Computed values

According to PBEsol on r2SCAN+rVV10 geometries, a shorted capacitor of polar (Pca21) ZrO2 (001) between Mo(110) electrodes (8 cation planes thick, bcc Mo strained to fit the film, abrupt single-domain model, polarization counted from cubic fluorite, with 1/2 O removed and 1/2 N added for each outermost cation at its top interface, polarized away from the top interface) (remark: not checked against measurements; includes any change in the interface's reconstruction) has an energy change from the stoichiometric interface (relative to O2 and N2 at 0 K, uncorrected) of 2.06 eV per O replaced.